Simulation summary

Within TASK, an O vacancy with added 2 H near the interface of SiO2 on the polar faces of 4H-SiC (5.0 Å into the amorphous SiO2 from interface 1, the Si face (0001) of 4H-SiC against SiO2) (remark: one site in one model; a metastable level in HSE06; the passivant doesn't stay bonded at the defect; the same calculation in HSE06 missed its lab check) is found to have a transition level above valence band of 4H-SiC (+2/+1) of 1.77 eV.